DFT results

compound, space group, system, theory, "ordering energy from a machine-learning potential, with cells relaxed by the potential rather than by DFT [meV per atom]"
Sc2Zr2MoTc7, No. 160, pair: Mo Tc, "a learned potential, in random cells that it relaxed and DFT didn't", 0.0
BaAuSi, No. 187, pair: Au Si, "a learned potential, in random cells that it relaxed and DFT didn't", 10
Ba3SrAs2, P-3m1, pair: Ba Sr, "a learned potential, in random cells that it relaxed and DFT didn't", 1
Nb4CoBe, P4/mcc, pair: Be Co, "a learned potential, in random cells that it relaxed and DFT didn't", -12